Computed values

| crystal | space group | system | theory | remark | result |
|---|---|---|---|---|---|
| a-GaZnO (Ga:Zn = 1:1) | - | O atom (neighbours Zn at 1.91 Å (which has 4 O), Zn at 1.95 Å (3 O), Zn at 2.04 Å (4 O), Zn at 2.07 Å (4 O); 2.75 Å from the defect) at an O vacancy with one H 2.2 Å away (charge -1; as H on metal; the missing O was bonded to 2 Ga and 2 Zn; the metals nearest to the vacant site are Ga at 1.4 Å, Ga at 1.6 Å, Zn at 2.1 Å, Zn at 2.6 Å and Zn at 2.7 Å) | r2SCAN ΔSCF | not checked against measurements; a learned potential made the glass; metals trap two of the electrons; without the cell's charged background, about 0.2 eV higher per unit of positive charge | XPS chemical shift ΔEb of the O 1s level relative to its mean in the defect-free film -0.71 eV |
| a-InGaZnO₄ functionalized with OH at 6.9 groups/nm² | - | surface O atom (bonded to 2 Ga, and to Hf of the adsorbate; 1.4 Å below the adsorbate-free surface's top heavy atom) beside the adsorbed product of the step O-Hf(NEtMe)3* + H2O → O-Hf(NEtMe)2(OH)* + HNEtMe (earlier: Hf(NEtMe)4 binds at O-H and loses NEtMe as HNEtMe), adsorbed at a surface density of 0.86 × 10¹⁴ per cm² | PBEsol ΔSCF on r2SCAN+rVV10 geometries | its lab check passed, but had no case like this; one small patch, and a learned potential made the glass; the surface is metastable, as it has a lower form; the product may have lower forms | BE(O 1s) relative to E_vac of the surface prior to adsorption (single-line experimental calibration) 535.13 eV; O 1s CLS relative to the substrate component 0.48 eV |
| reconstructed a-Al₂O₃ surface with F | - | one impact of a neutral 5 eV H atom, 0° off-normal, 0 K slab, initial line of flight 1.32 Å from F (0.7 Å above z = 0) and 1.45 Å from Al (0.5 Å below), depth z positive into the slab from the outermost host atom | r2SCAN molecular dynamics | one trajectory, not a mean; a learned potential made the glass | instantaneous penetration depth of the projectile at 13.6 fs 0.42 angstrom; instantaneous penetration depth of the projectile at 14.8 fs 0.59 angstrom; instantaneous penetration depth of the projectile at 19.1 fs 0.76 angstrom; instantaneous penetration depth of the projectile at 23.7 fs 0.73 angstrom; instantaneous penetration depth of the projectile at 32.5 fs -0.28 angstrom; instantaneous penetration depth of the projectile at 37.2 fs -1.45 angstrom |
| tetragonal ruthenium oxide (RuO₂) | P4₂/mnm | rutile-type structure, uniaxial tension along [100], other stresses relaxed | r²SCAN | run without spin, though a magnetic state lies lower at the highest stress | true axial stress σt under 1% tensile strain 1.01 GPa; true axial stress σt under 2.5% tensile strain 2.73 GPa; true axial stress σt under 5% tensile strain 6.20 GPa; true axial stress σt under 7.5% tensile strain 10.5 GPa; true axial stress σt under 10% tensile strain 15.6 GPa; true axial stress σt under 12.5% tensile strain 21.2 GPa |
| adsorbate-free Pd(111) surface | - | ordered monolayer of the amine C12H27N (R-NH2 → RNH2*, R = dodecyl), 3.81 molecules/nm², 1 per cell | optB88-vdW on rev-vdW-DF2 geometries | not checked against measurements; r2SCAN+rVV10's magnetism here may be an artefact | average reaction energy per adsorbate (uncoated surface and gas as reference, negative = favourable) -2.34 eV |
| gallium(III) nitride (GaN) | - | B_{Ga}–Mn_{Ga}, charge 0, C1 symmetry, local vibrational mode: the 3rd highest of 9 | r²SCAN | may lie within the host's longitudinal optical band | angle between the c axis and the displacement of the defect B atom 24 ° |
| reaction Ir(cod)Cp(g) + 1/2 CH3OH(g) → Ir(s) + cod(g) + CpH(g) + 1/2 HCHO(g) | - | cod: 1,5-cyclooctadiene | CCSD(T) with measured sublimation enthalpies | - | reaction enthalpy ΔH at T = 298 K 0.89 eV |
| gallium(III) arsenide (GaAs) | - | Se_{As}–Hᵢ, defect charge 0, point group C3v | PBEsol at r2SCAN's lattice | - | length of the H–Ga bond at the defect center in a supercell of 64 lattice sites with single-k-point sampling 1.635 angstrom |
| IrSi | Pnma | Ga migration by the vacancy mechanism, on Si's site, paired with a vacancy of Si, axes b < a < c, rich limits set by the pure elements or spontaneous vacancies, ignoring other compounds | PBEsol on r2SCAN geometries | the same calculation in r2SCAN missed its lab check; diffusion in real samples may be far faster | activation energy of diffusion with equilibrium vacancies, Ir-rich 3.23 eV; activation energy of diffusion with equilibrium vacancies, Si-rich 4.69 eV |
| Si-Ce co-doped m-Hf₀.₅Zr₀.₅O₂ (P21/c), 6.25 cat% Si and 6.25 cat% Ce | - | zero stress, one Hf₁₄Zr₁₄Si₂Ce₂O₆₄ special quasirandom structure (SQS) | HSE06 | not checked against measurements | computed electronic band gap (counting any defect levels) 4.12 eV |
| Mo replacing Cu at the Σ5 [001](310) symmetrical tilt boundary of fcc Cu | - | GB coverage of one Mo atom per 0.20 nm², uniaxial strain along the GB normal at 0 K with no lateral strain, 40-site bicrystal supercell, shortest dimension 3.6 Å, 12 Å between GBs, zero strain at the solute-free bicrystal length, positive in tension | r²SCAN | not fully relaxed | axial stress at an applied strain of 21.75% 13.9 GPa; axial stress at an applied strain of 22.5% 13.4 GPa; axial stress at an applied strain of 24% 14.7 GPa |
| the reaction BH3* + F* → BH2* + HF* on Pt(111) | - | - | optB88-vdW//rev-vdW-DF2 | the same calculation in rev-vdW-DF2 missed its lab check; only an estimate, as no saddle converged; the top lies below the separated reactants or products | activation barrier from reactants adsorbed at infinite separation -0.18 eV |
| zinc(II) oxide (ZnO) | - | Cu_{Zn}–Liᵢ, charge +1, spin 1/2, about C1 symmetry, nucleus: O with 4 Zn at 1.96 to 1.98 Å, 4.79 Å from the atom with the most spin | DD-PBE0 on HSE06 geometries | - | ¹⁷O isotropic hyperfine coupling constant -1.17 MHz; A_dip(¹⁷O) (A∥ = A_iso + 2A_dip) -0.60 MHz; ¹⁷O quadrupole coupling constant 0.17 MHz; net spin within the atom's Voronoi cell 0.003 electrons |
| Si₃H₈ adsorbed on the F-precovered (14.5 nm⁻²), Si-terminated (112) surface of tetragonal MoSi₂ | - | surface cell area 1.24 nm² | rev-vdW-DF2 | the surface itself rearranges; the layer rearranges into a lower form than its reference; may include a further rebuilding of the surface | longest Si-H bond length in the adsorbate 1.53 angstrom; intramolecular Si–Si bond length of the adsorbed species 2.35 angstrom |
| rock salt ZnS with Mg on 41.7% of the cation sites | - | stress-free, one quasi-random Zn28Mg20S48 cell | HSE06 on r2SCAN+rVV10 geometries | not checked against measurements | ΔEv relative to wurtzite (anion alignment) 0.40 eV; LUMO level relative to the wurtzite phase's LUMO, aligned at the anions -1.78 eV |
| bulk Y2O3 | Ia-3 | etch reaction 1/2 Y2O3(s) + 3 HCl(g) + THF(g) → YCl3(THF)(g) + 1.5 H2O(g) | rev-vdW-DF2//r2SCAN+rVV10 | only r2SCAN+rVV10 has a lab check's verdict | energy of the overall reaction per atom removed -0.34 eV |